According to r2SCAN+rVV10, RbBr7 (space group R-3m) has a D_calc of 3.78 g/cm3 and an energy of cohesion of 1.89 eV/atom. According to r2SCAN meta-GGA, YPtZn2 (space group Pnma) has a D_calc of 9.29 g/cm3, an E_hull (compound itself excluded from the hull) of 60 meV atom⁻¹, an energy of cohesion of 3.94 eV/atom and a DOS(EF) of 0.44 per eV per atom. According to r2SCAN meta-GGA, La₂Cu₅Zn₁₂ (space group R3̄m, no. 166) has a D_calc of 7.74 g/cm3, an energy of cohesion of 2.63 eV/atom and a DOS(EF) of 0.39 per eV per atom. According to r2SCAN meta-GGA, Sc₃Os₃Cu₂Be (space group C2/m, no. 12) has a D_calc of 10.09 g/cm3, an E_hull (compound itself excluded from the hull) of 17 meV atom⁻¹, an energy of cohesion of 5.69 eV/atom and a DOS(EF) of 0.68 per eV per atom. According to r2SCAN+U, K₃Co₄O₈ (space group P4mm, no. 99) has a D_calc of 3.52 g/cm3 and a DOS(EF) of 0.25 per eV per atom. According to r2SCAN+U, iron(III) oxychloride (space group Imm2, no. 44) has a D_calc of 3.06 g/cm3 and an E_hull (compound itself excluded from the hull) of 131 meV atom⁻¹. In the lab, FeOCl (Pmmn) shows a density of 3.606 g/cm³ (single crystal, X-ray density). At the r2SCAN+rVV10 level, IrSCl (space group R3m, no. 160) shows a D_calc of 7.34 g/cm3, an E_hull (compound itself excluded from the hull) of 47 meV atom⁻¹ and an energy of cohesion of 4.58 eV/atom. At the r2SCAN+rVV10 level, Tl₄SBr₂ (space group P4mm, no. 99) shows a D_calc of 7.70 g/cm3, an E_hull (compound itself excluded from the hull) of 121 meV atom⁻¹ and an energy of cohesion of 2.82 eV/atom. At the GGA-PBE level, ordered Mg₀.₅Zn₀.₅O (space group I4₁/amd, no. 141) shows a D_calc of 5.11 g/cm3, an E_hull (compound itself excluded from the hull) of 69 meV atom⁻¹ and an energy of cohesion of 4.20 eV/atom. According to GGA-PBE, Ca₂LaAl₃ (space group Cmcm, no. 63) has a D_calc of 2.93 g/cm3, an E_hull (compound itself excluded from the hull) of 65 meV atom⁻¹, an energy of cohesion of 3.33 eV/atom and a DOS(EF) of 0.64 per eV per atom. At the r2SCAN meta-GGA level, LuMnSi₂ (space group I4₁/amd, no. 141) shows a D_calc of 7.39 g/cm3, an E_hull (compound itself excluded from the hull) of 9 meV atom⁻¹, an energy of cohesion of 4.81 eV/atom and a DOS(EF) of 0.27 per eV per atom. At the r2SCAN meta-GGA level, Zr₅AuSb₃ (space group P6₃/mcm, no. 193) shows a D_calc of 8.72 g/cm3, an energy of cohesion of 5.22 eV/atom and a DOS(EF) of 0.40 per eV per atom. At the r2SCAN meta-GGA level, Cs₂PdH₄ (space group P4₂/mnm, no. 136) shows a D_calc of 3.64 g/cm3, an E_hull (compound itself excluded from the hull) of -32 meV atom⁻¹ and an energy of cohesion of 2.47 eV/atom. According to r2SCAN+U, KBiFe₂O₅ (space group P4/mmm, no. 123) has a D_calc of 6.23 g/cm3 and an E_hull (compound itself excluded from the hull) of 12 meV atom⁻¹. At the PBE+U level, CsNiO₂ (space group I4̄2d, no. 122) shows a D_calc of 5.08 g/cm3. At the r2SCAN+D4 level, arsenolite (arsenious oxide) shows a D_calc of 3.96 g/cm3. In experiments on it, the density is 3.86 g/cm³ (arsenolite, 298 K).